Simulation summary

CPd8Ta4 [Cmmm]
functional: r²SCAN
ΔEf: -0.3 eV/atom

Al7As16Ga8Tl [I-42m]
functional: HSE06
ΔEf: -0.5 eV/atom

B2PRe5 [I4/mcm]
functional: r²SCAN
ΔEf: -0.1 eV/atom

CuGaI4 [I-4]
functional: r²SCAN
ΔEf: -0.5 eV/atom

CuNbO3 [C2/m]
functional: r²SCAN+U
ΔEf: -2.2 eV/atom

GaRh3O6 [R-3]
functional: r²SCAN
ΔEf: -1.2 eV/atom

B3Nb2Sb [Cmmm]
functional: r²SCAN
ΔEf: -0.6 eV/atom

N3TcZr [Cmcm]
functional: r²SCAN
ΔEf: -0.8 eV/atom

ordered Mn2Ge0.5Si0.5 [P2/m]
functional: r²SCAN
ΔEf: -0.2 eV/atom

Zn3BeO4 [I-42m]
functional: r²SCAN
ΔEf: -1.9 eV/atom

MoC (molybdenum monocarbide) [I4/m], spin polarization neglected
functional: r²SCAN
ΔEf: 0.2 eV/atom
observed: MoC (phase not stated): formation enthalpy -28.5 kJ/mol (298.15 K)

Cs2SnTe3 [C2/m]
functional: r²SCAN
ΔEf: -0.9 eV/atom

Ni5Mn2O8 [Immm]
functional: r²SCAN
ΔEf: -1.4 eV/atom

KNb2O5 [Cmmm]
functional: r²SCAN
ΔEf: -2.8 eV/atom

CaLaRu4Si4 [P4/mmm]
functional: r²SCAN
ΔEf: -0.9 eV/atom

Al9C2Rb2ScSe12 [P-4m2]
functional: r²SCAN
ΔEf: -1.1 eV/atom

N3VZn2 [Cmc2_1]
functional: r²SCAN
ΔEf: -0.6 eV/atom

B3Ir2 [P6_3/mmc]
functional: r²SCAN
ΔEf: -0.2 eV/atom

CuZn10InS12 [P31m]
functional: r²SCANh
ΔEf: -0.9 eV/atom

thortveitite-type cadmium pyrovanadate
functional: r²SCAN
ΔEf: -2.2 eV/atom

AsSiTa [P4/nmm]
functional: r²SCAN
ΔEf: -0.3 eV/atom

AcHf2N3 [P-3m1]
functional: PBEsol
ΔEf: -1.6 eV/atom

Cd2GeS4 [I-42m]
functional: HSE06+D3
ΔEf: -0.6 eV/atom

CdCu2GeO4 [P2/c]
functional: r²SCAN
ΔEf: -1.2 eV/atom